{"formula": "step in which adsorbed W(C2H5)Br4 and adsorbed H react to give adsorbed WBr4 and adsorbed C2H6 on W(110)", "xc": "harmonic transition-state theory on rev-vdW-DF2", "remark": "this method missed its lab check on barriers; only an estimate, as no saddle converged; a reactant or product has no intact minimum", "log10 of the backward rate constant in s⁻¹ (300 °C, per site at unit coverages)": -1.0}
{"formula": "reaction Cu(dmap)* → Cu* + dmap* on Al/Cu-terminated η2-CuAl(001) (axes b < c < a)", "case": "dmap: 1-dimethylamino-2-propoxide", "xc": "harmonic transition-state theory on rev-vdW-DF2", "remark": "this method missed its lab check on barriers; the surface itself rearranges; DFT didn't follow the whole path", "log10 of the forward rate constant in s⁻¹ (200 °C)": 7.0, "log10 of the forward rate constant in s⁻¹ (300 °C)": 7.9, "log10 of the forward rate constant in s⁻¹ (400 °C)": 8.6, "log10 of the backward rate constant in s⁻¹ (300 °C, per site at unit coverages)": 8.5}
{"formula": "wurtzite AlN", "case": "Be(Al)–H(i) pair, net spin 1 μB at charge -1 and 0 μB at charge -2", "xc": "HSE06 + one-dimensional multiphonon theory", "remark": "one charge is never the lowest (negative U); the pair isn't bound at some charges; other routes probably dominate; depends on where the coupling is taken; such values missed their lab check badly, and real capture can be far faster", "direct multiphonon capture cross-section at 300 K (hole capture at charge -2) [cm²]": 7.1e-19, "direct multiphonon capture cross-section at 150 K (hole capture at charge -2) [cm²]": 9.6e-19, "direct multiphonon capture cross-section at 450 K (hole capture at charge -2) [cm²]": 1.1e-18, "direct multiphonon capture coefficient at 300 K (hole capture at charge -2) [cm³/s]": 6.6e-12, "activation energy of the capture cross-section near 300 K (hole capture at charge -2) [eV]": 0.01}
{"formula": "Ti5Si3-on-Ti5Si3(0001) thermal ALD (Si/Ti-terminated starting surface, TiF4 pulse then SiH2I2 pulse)", "case": "doses: 10 Pa for 2 s then 100 Pa for 10 s, with 5 s purges", "xc": "a mean-field microkinetic model on optB88-vdW//rev-vdW-DF2 (worse than guessing on published processes)", "remark": "this model missed its lab check; some by-products' volatility is assumed; etching; that may be false, as this functional puts deposition too far uphill; the amount may depend on the film's assumed reach; etching may be this functional's error", "net Si growth per cycle (400 °C) [atoms/nm²]": -5.6, "net Ti growth per cycle (400 °C) [atoms/nm²]": -9.4}
{"formula": "tetragonal PbTiO3", "sg": "P4mm", "case": "Se(O) center, on the 1b site with 1 Ti neighbours at a mean 1.76 Å", "xc": "r2SCAN with HSE06 band edges", "remark": "a further charge may be stable", "highest stable charge [e]": 6, "lowest stable charge [e]": 0.00}
{"formula": "wurtzite GaN", "sg": "P63mc", "case": "Ca(Ga)–Li(i) pair, charge +1, spin 1/2, about Cs symmetry, nucleus: Ga with 4 N at 1.93 to 1.95 Å, 4.6 Å from the atom with the most spin, mean of 2 alike", "xc": "DFT-HSE06", "remark": "the isotropic part lacks core polarization", "isotropic ⁶⁹Ga hyperfine coupling a [MHz]": -4.38, "axial ⁶⁹Ga hyperfine coupling b (A∥ = a + 2b) [MHz]": 3.44}
{"formula": "4H-SiC", "case": "Se(C) center, 4H polytype, charge +1, spin 1/2, on the hexagonal site of C, about Cs symmetry, nucleus: Se with 4 Si at 2.24 to 2.35 Å, part of the defect, 2.35 Å from the atom with the most spin", "xc": "DD-PBE0 on HSE06 geometries", "remark": "the isotropic part lacks core polarization", "isotropic ⁷⁷Se hyperfine coupling a [MHz]": 290, "axial ⁷⁷Se hyperfine coupling b (A∥ = a + 2b) [MHz]": 6.60}
{"formula": "β-Si3N4(0001) with 6.0 NH2 and 6.0 NH per nm²", "case": "etch step (*N)2SnF2 + HF(g) → (*N)SnF3···*NH (HF adding across the Sn-N back bond; once the site has reacted with 1 HF; Sn in place of the reacting Si atom; the site also has a dative bond to *NH2), 1.50 nm² cell", "xc": "transition-state theory on rev-vdW-DF2//r2SCAN+rVV10", "remark": "r2SCAN+rVV10 missed its lab check on barriers", "log10 of the rate of crossing the barrier in s⁻¹ (from the gas at 1 Torr, per free site, 600 °C)": 4.2, "log10 of the rate constant of crossing the barrier in s⁻¹ (from the adsorbed state, 25 °C)": 4.9, "log10 of the rate constant of crossing the barrier in s⁻¹ (from the adsorbed state, 250 °C)": 8.1, "log10 of the rate constant of crossing the barrier in s⁻¹ (from the adsorbed state, 600 °C)": 9.9}
{"formula": "single Bi adatom on 1L-MoTe2", "xc": "r2SCAN+rVV10", "remark": "this method missed its lab check on barriers", "hopping diffusion barrier in the easiest direction [eV]": 0.043}
{"formula": "IrCl(CO)3 adsorbed on Si-terminated IrSi(011) (axes b < a < c) carrying 10.2 preadsorbed H per nm²", "case": "1.57 nm² cell", "xc": "r2SCAN+rVV10//rev-vdW-DF2", "remark": "the same calculation in rev-vdW-DF2 missed its lab check on clean surfaces; the layer rearranges into a higher form than its reference, and a lower one may exist", "adsorption energy (negative if bound) [eV]": -2.50}
{"formula": "m-ZrO2", "case": "Mg(Zr) center, net spin 1 μB at charge +1 and 0 μB at charge 0", "xc": "DFT-r2SCAN", "remark": "the same atoms are lower as another defect; such barriers missed their lab check, and real ones can be far lower", "classical capture barrier from the configuration-coordinate curves (electron capture at charge +1) [eV]": 1.39}
{"formula": "amorphous Ga-Zn oxide (Ga:Zn = 1:1)", "case": "O atom (neighbours Ga at 1.81 Å (which has 4 O), Ga at 1.81 Å (4 O), Zn at 2.07 Å (4 O); 3.29 Å from the defect) at an O vacancy (charge +2; the missing O was bonded to 2 Ga and 1 Zn; nearest metals Ga at 1.6 Å, Ga at 2.0 Å, Zn at 2.0 Å, Zn at 3.0 Å and Zn at 3.4 Å)", "xc": "DFT-r2SCAN", "remark": "such values missed their lab check; a learned potential made the glass; includes a lasting rearrangement of the glass", "quadrupole coupling C_Q of ¹⁷O [MHz]": -4.99, "field-gradient asymmetry η": 0.83}